Formula	Case	Method	Remark	Result
(111) surface of silicon with every outermost atom terminated by a single fluorine atom	etch step (*Si)3SiF + MeOH(g) → (*Si)3Si(OCH3) + HF(g) (MeOH replacing F), 1.15 nm² cell	HSE06-D3(BJ)//r²SCAN+rVV10	its k-points omit Γ, so the gap may be too wide	calculated band gap of the thin slab before the reaction step, including surface states 1.74 eV; E_HOMO (slab, before reaction, vs. vacuum) -7.18 eV; E_LUMO (slab, before reaction, vs. vacuum) -5.45 eV; calculated electronic band gap of the thin slab in the transition structure, with surface states included 1.76 eV; calculated post-step slab gap (thin slab, incl. surface states, free of gaseous products) 1.73 eV; highest occupied energy level of the slab relative to vacuum after the reaction step and removal of any gaseous product -6.68 eV
Ti(0001) with 0.8×10¹⁴ Cl/cm² on its terrace	etch step *TiCl + *Cl → TiCl2(g) (the Ti is an adatom, and takes Cl from the terrace), 1.19 nm² cell	r²SCAN+rVV10	r2SCAN+rVV10's magnetism here may be an artefact; the open-shell product is less sure	ZPE correction to ΔEr to the separated products -0.05 eV